Calculated properties

CsHf2N5Sc2 (No. 12), without spin polarization; r2SCAN+rVV10; computed band gap Eg 0.49 eV
C9FSi9 (No. 164); HSE; computed band gap Eg 2.21 eV